HSE06-D3(BJ)//r2SCAN+rVV10 run on α-cristobalite SiO₂(101) functionalized with 4.9 NH₂ groups per square nanometer, reaction N-H* + ZrCp(NMe2)3 → N-Zr(C5H5)(NMe2)2* + HNMe2 (first ligand exchange), 1.63 nm² supercell (remark: not checked against measurements; the surface is metastable, as it has a lower form) finished: binding energy of the reactant to the surface (negative if bound) = -0.96 eV, energy of reaction ΔEr (reactants and products both separated) = -0.77 eV, reaction energy at the best site found, after byproduct desorption and relative to the separated reactants = -0.89 eV, reaction energy from isolated reactants to adsorbed products (before desorption) = -0.99 eV, desorption energy of the gas-phase product = 0.21 eV